[rev-vdW-DF2] one Mn atom on free-standing pristine monolayer 1H-NbS2, at the transition state for passing through: energy required to deform the sheet = 3.04 eV